When the MoCuAl4(101) surface (space group P4/mmm) (16.9 Å slab) is calculated with PBEsol, the electron work function is 4.4 eV.
When the (001) surface of CuTeSe (space group P213) (9.4 Å film) is calculated with PBEsol, the electron work function is 5.0 eV.
When a film, in (001) orientation, of ScTi3 (t_film ≈ 9 Å, surface ∥ parent {0001}_hex, Sn replacing the outermost Sc) is calculated with PBEsol, the electron work function is 4.3 eV.
When a film, in (11-20) orientation, of La6Co2Pd (~14 Å thick ({10-10} of the parent hexagonal lattice), outermost La replaced by Y) is calculated with HSEsol, the electron work function is 2.8 eV.
We ran r2SCAN on the Ni3Fe(100) surface (space group P4/nmm) (3.7 Å slab) and found that its electron work function is 4.1 eV.
When the Nb8In(100) surface (space group I4/mmm) (4.9 Å slab) is calculated with r2SCAN, the electron work function is 3.6 eV.
When the ordered Ba0.5Sr0.5Al(110) surface (space group Cmcm) (13.1 Å slab) is calculated with LDA, the electron work function is 2.3 eV.
We ran r2SCAN on a (110) film of YPdNiIn (about 9 Å thick, with Tl for the outermost In) and found that its electron work function is 3.5 eV.
We ran BEEF-vdW on the (101) surface of TaNb4Ge3 (space group I4/mcm) (9.1 Å film) and found that its electron work function is 4.3 eV.
When the (11-20) surface of HfTaNb (space group P3m1) (11.7 Å film) is calculated with r2SCAN, the electron work function is 4.6 eV.
When a film, in (10-11) orientation, of Zr3O2 (≈12-Å-thick layer) is calculated with HSE06 (remark: doubtful: this k-mesh is coarse for a metal), the electron work function is 2.8 eV.
When the (001) surface of ScFe4Si2 (space group P42/mnm) (5.6 Å film) is calculated with PBEsol, the electron work function is 4.6 eV.